{"compound": "solid FeCl2", "space_group": "C2/m", "system": "etch reaction FeCl2(s) + 2 Hacac(g) → Fe(acac)2(g) + 2 HCl(g)", "method": "RPBE//r2SCAN+rVV10", "remark": "only r2SCAN+rVV10 has a lab check's verdict", "energy of the overall reaction per atom removed [eV]": 0.59}
{"compound": "amorphous SiO2 of low density", "system": "one Xe atom, at one cell's lowest site, centred 3.75 Å from the nearest atom of the undisturbed glass, closest contact Xe to O 3.76 Å, at rest", "method": "r2SCAN+rVV10", "remark": "the glass is a bond-switching model", "Bader topological charge of Xe [e]": 0.02, "displacement of the most displaced atom of the amorphous host [Å]": 0.01, "strain energy E_strain of the host glass [eV]": 0.00}
{"compound": "titanium(III) nitride (TiN)", "space_group": "Fm-3m, No. 225", "system": "cleavage along the (210) plane", "method": "r2SCAN", "remark": "this method missed its lab check; r2SCAN probably overstates the clean faces' magnetism; leaves out plastic flow and lattice trapping", "minimum Griffith mode-I fracture toughness over crack-front directions [MPa m^0.5]": 1.54, "Griffith K_Ic for the toughest crack-front direction [MPa m^0.5]": 1.57}
{"compound": "N2H4* decomposition to NH2NH* and H* on the (0001) face of ruthenium carrying 2.5 acetylacetonate groups per square nanometer", "system": "1.59 nm² cell, acac: acetylacetonate", "method": "optB88-vdW//rev-vdW-DF2", "remark": "not checked against measurements", "reaction energy for separately adsorbed reactants and products [eV]": 0.22}
{"compound": "ordered Hf0.5Zr0.5O2", "space_group": "Cmmm, No. 65", "system": "Y dopant on a Zr site", "method": "r2SCAN", "number of unpaired electrons in the 0 charge state": 1, "number of unpaired electrons in the -1 charge state": 0.0}
{"compound": "Si-terminated bare CoSi2(111) surface (outermost trilayer Si-Co-Si)", "system": "C atom (in C2H5; bonded to 2 H and C, and to Si of the surface) of reacted ZnEt2 (split into C2H5Zn (on Co and Si) and C2H5 (on Si)), areal coverage of 0.91 per square nanometer", "method": "r2SCAN+rVV10", "remark": "other products may be lower", "length of the C–H bond [Å]": 1.10, "C–C bond length [Å]": 1.52, "adsorbate–surface C–Si bond length [Å]": 1.91, "Δz above the uppermost heavy atom of the adsorbate-free surface [Å]": 1.9}
{"compound": "α-aluminum(III) oxide", "space_group": "R-3c, No. 167", "system": "Cr dopant on an Al site, charge 0, spin 3/2, about C3 symmetry, nucleus: Al with 6 O at 1.85 to 1.99 Å, 2.64 Å from the atom with the most spin", "method": "r2SCAN on HSE06 geometries", "aluminum-27 nuclear quadrupole coupling eQV_zz/h [MHz]": 2.70, "spin-up minus spin-down electron count in the atom's Voronoi cell [electrons]": 0.002}
{"compound": "TaF3_ads → TaF2_ads + F_ads on aluminum-terminated Al3Ta(110)", "method": "RPBE//rev-vdW-DF2", "activation energy from the adsorbed reactant [eV]": 0.27, "ETS − E(gas-phase reactant) [eV]": -2.11}